Within r2SCAN+rVV10, the reaction [C4H9S]* + InMe3 → Me* + [C4H9S]InMe2 (InMe3 = trimethylindium) at a full inhibitor layer of butanethiol (bound by BuSH → C4H9S* + ½ H2; 5.9 per nm²) on bare Mo(110) (1.54 nm² cell) (remark: not checked against measurements; other bonds change too) is found to have an energy change of reaction from isolated reactants to adsorbed products of 1.26 eV and a reaction energy to the fully separated products, referenced to the separated reactants of 2.20 eV.
Within optB88-vdW//rev-vdW-DF2, the reaction Ru(dmpd)* + O* → Ru* + CH3C(CH2)CHC(CH3)CH2O* on Ru(0001) (dmpd: 2,4-dimethylpentadienyl) (remark: this method puts whole depositions too far uphill) is found to have a ΔE_rxn (species adsorbed separately) of 0.84 eV.